DFT results

orthorhombic cesium lead fluoride (CsPbF3) (Amm2) by r²SCAN+rVV10 -> density 6.11 g/cm³, cohesive energy 3.98 eV/atom [observed: CsPbF3 (Pm-3m): density 6 g/cm³]
Li2ZnGeO4 (Pc), element: Ge by r²SCAN+rVV10, harmonic -> lowest optical phonon at Γ (negative if imaginary) by r2SCAN 115 cm⁻¹, highest phonon at Γ without the LO shift by r2SCAN 755 cm⁻¹, lowest phonon among the waves that double the cell (negative if imaginary) by r2SCAN 75 cm⁻¹, most imaginary phonon (negative, or 0 if there is none) by r2SCAN 0 cm⁻¹, top of the phonon spectrum by r2SCAN 818 cm⁻¹, mean phonon frequency by r2SCAN 405 cm⁻¹